At the PBE level, NbTa3HfC5 (#44) (ε_biax = -1.5% in the (001) plane) shows a volume of 11.2 Å³/atom.
At the PET-OMat-S (machine-learned potential) level, Ir3La (#166) (at 12 GPa) shows a volume of 17.7 Å³/atom.
At the r²SCAN level, cubic TaSrO3 shows a volume of 13.2 Å³/atom.
At the MACE-MPA-0 (machine-learned potential) level, Zr3HfS8 (#1) shows a volume of 20.4 Å³/atom.
At the PBE level, Sn2Ni3Mn3 (#6) (+1.2% uniaxial deformation along [100]) shows a volume of 14.3 Å³/atom.
According to PET-OMAD-S (machine-learned potential), Ti3Zr2Hf2N7 (#160) (ε_biax = +1.5% in the (0001) plane) has a volume of 10.8 Å³/atom.
According to PBEsol, Ti2NF2Cl (#47) has a volume of 13.2 Å³/atom.
According to PET-OMAD-S (machine-learned potential), PbPd2ZrCa (#65) has a volume of 20.6 Å³/atom.
At the CHGNet 0.3.0 (machine-learned potential) level, PtW (#51) (ε_biax = -1% in the (100) plane) shows a volume of 15.5 Å³/atom.
At the PET-OMat-S (machine-learned potential) level, CrNaO2 (#12) (remark: doubtful: this method may have relaxed the cell to another structure than the given one) shows a volume of 10.7 Å³/atom.
At the PBE level, Al3GaAs4 (#10) (ε_biax = +2% in the (100) plane) shows a volume of 19.4 Å³/atom.
At the PBEsol level, RuW (#166) shows a volume of 14.6 Å³/atom.
According to PBEsol, TaP (I41md) has a volume of 15.5 Å³/atom.
At the PBE level, full-Heusler NbFe2Al (Fm-3m) (+1.5% biaxial strain in the (001) plane) shows a volume of 13.2 Å³/atom.
According to WC, Cd5ZnTe6 (#157) (ε_biax = +1% in the (0001) plane) has a volume of 33.1 Å³/atom.
At the RPBE level, MoW2O9 (#65) (at 5 GPa) shows a volume of 15.0 Å³/atom.